At the ωB97M-V//ωB97X-D3(BJ) level, the OH⁺ + SiCl2 + 2e⁻ fragmentation channel of gas-phase SiCl2(OH) under electron impact (remark: not checked against measurements) shows a thermodynamic threshold (T = 0 K) of 16.37 eV.
At the CCSD(T)//ωB97X-D3(BJ) level, the electron-induced dipolar dissociation of gaseous TeH(SH) into TeH⁺ and SH⁻ (remark: not checked against measurements) shows a thermodynamic threshold (T = 0 K) of 8.82 eV.
At the ωB97M-V//ωB97X-D3(BJ) level, dissociative electron capture by gaseous CFCl2I to give CFCl2 + I⁻ (remark: not checked against measurements) shows a thermodynamic threshold (T = 0 K) of -1.11 eV.
At the PBE0-D3(BJ)//ωB97X-D3(BJ) level, the gas-phase ion-pair formation e⁻ + 2-C4F8 → CF3CFCF⁺ (rearranged) + CF3⁻ + e⁻ (parent molecule: (E)-octafluoro-2-butene) (remark: not checked against measurements) shows a thermodynamic threshold (T = 0 K) of 10.03 eV.
At the ωB97M-V//ωB97X-D3(BJ) level, dissociative electron capture by gaseous TiHCl to give TiCl + H⁻ (remark: not checked against measurements) shows a thermodynamic threshold (T = 0 K) of 2.08 eV.
According to B2GP-PLYP-D3(BJ)//ωB97X-D3(BJ), the gas-phase dissociative ionization e⁻ + Ga(NMe2) → Ga⁺ + NMe2 + 2 e⁻ (remark: not checked against measurements) has a thermodynamic threshold (T = 0 K) of 9.15 eV.
According to B2GP-PLYP-D3(BJ)//ωB97X-D3(BJ), dissociative ionization of gas-phase MoCl(OH) by electron impact to give Mo(OH)⁺ + Cl + 2e⁻ (remark: not checked against measurements) has a thermodynamic threshold (T = 0 K) of 11.74 eV.
According to r2SCAN-D4//ωB97X-D3(BJ), the gas-phase dissociative ionization e⁻ + Mo(acac) → Mo⁺ + acac + 2 e⁻ (acac: acetylacetonato) (remark: not checked against measurements; a ground state's spin is unsure) has a thermodynamic threshold (T = 0 K) of 10.53 eV.
At the PBE0-D3(BJ)//ωB97X-D3(BJ) level, the gas-phase dissociative electron attachment e⁻ + isoprene → CH3C(CH2)CCH2 + H⁻ (parent molecule: 2-methyl-1,3-butadiene) (remark: not checked against measurements) shows a thermodynamic threshold (T = 0 K) of 3.49 eV.
At the CCSD(T)//ωB97X-D3(BJ) level, the electron-induced loss of a singly charged chlorine cation from gas-phase SF5Cl leaving neutral SF5 and 2 free electrons (remark: not checked against measurements) shows a thermodynamic threshold (T = 0 K) of 15.43 eV.
At the PBE0-D3(BJ)//ωB97X-D3(BJ) level, the gas-phase ion-pair formation e⁻ + ZnEt(nPr) → Zn(nPr)⁺ + C2H5⁻ + e⁻ (remark: not checked against measurements) shows a thermodynamic threshold (T = 0 K) of 9.90 eV.
At the r2SCAN-D4//ωB97X-D3(BJ) level, the gas-phase ion-pair formation e⁻ + MoCl4(PMe3)2 → MoCl4(PMe3)⁻ + PMe3⁺ + e⁻ (remark: not checked against measurements) shows a thermodynamic threshold (T = 0 K) of 6.33 eV.